rhombohedral Al3Ga2PAs4 (R3m)
functional: SCAN+rVV10
remark: doubtful: it includes the strain energy of another functional's geometry
formation energy: -0.51 eV/atom